First-principles data

When Hf₀.₅Zr₀.₅O₂:La (Pca2₁, 12.5% cation-site substitution, 3.12% of O sites vacant for charge balance) (single-domain (111) epitaxial film at +2% in-plane biaxial strain, single Hf₁₄Zr₁₄La₄O₆₂ SQS, 1 ∥ long axis, 3 ∥ polarization defined relative to the fluorite phase) is calculated with DFT-PBEsol (remark: not checked against measurements; the polar phase is strongly distorted), the 33 component of the piezoelectric stress tensor e is -0.65 C/m2, the 31 component of the piezoelectric stress tensor e is -1.83 C/m2, the 32 component of the piezoelectric stress tensor e is -1.66 C/m2, the 15 component of the piezoelectric stress tensor e is -0.26 C/m2 and the 24 component of the piezoelectric stress tensor e is 0.68 C/m2. When wurtzite AlN with Sr on 8.33% of the cation sites and Ge on 8.33% of the cation sites (stress-free, one quasi-random Al40Sr4Ge4N48 cell, single domain) is calculated with DFT-r2SCAN (remark: not checked against measurements), the 33 component of the piezoelectric stress tensor e is 1.28 C/m2, the 31 component of the piezoelectric stress tensor e is -0.42 C/m2, the 15 component of the piezoelectric stress tensor e is -0.38 C/m2 and the thin-film piezoelectric stress constant e31,f (clamped) is -0.83 C/m2.